Simulation summary

formula, system, method, remark, magnetic moment on Hf at the transition state for the lowest-energy-barrier hop [μB], nearest-neighbor distance of Hf at the saddle point of the lowest-barrier hop [Å]
an extra Hf atom in amorphous Ti37Al27C36, "relaxed from the largest voids, mean over sites", r2SCAN, a learned potential made the glass, 0.0, 2.19